DFT results

With DFT-r2SCAN, we obtain for TiNb2Mn3 [P4/mmm] (+2.4% uniaxial strain along [001]) a magnetic moment per atom of 0.09 Bohr magnetons per atom.

With DFT-PBEsol, we obtain for Rb₂NaHoF₆ [I4/m, tetragonal] a magnetic moment per atom of 0.40 Bohr magnetons per atom.

Calculations on KRhF₆ [R3̄, rhombohedral] with r2SCAN+SOC yield a magnetic moment per atom of 0.25 Bohr magnetons per atom.

With DFT-r2SCAN, we obtain for Co₆NiSn₂Si₂ [P3m1, trigonal] a magnetic moment per atom of 0.56 Bohr magnetons per atom.

With DFT-r2SCAN, we obtain for C₁₀H₁₀FeN₄O₁₀ [P1̄, triclinic] (4.5 GPa) a magnetic moment per atom of 0.11 Bohr magnetons per atom.

With BEEF-vdW, we obtain for FePd₄Ni₄ [I4/mmm, tetragonal] ((110) in-plane biaxial strain of +1.5%) a magnetic moment per atom of 0.78 Bohr magnetons per atom.

Calculations on V₂SnO₆ [P3̄1m, trigonal] ((0001)-layered antiferromagnetic order) with DFT-PBEsol yield a magnetic moment per atom of 0.00 Bohr magnetons per atom.

Calculations on HfZrVTe₆ [Cm, monoclinic] with DFT-HSE06 yield a magnetic moment per atom of 0.20 Bohr magnetons per atom.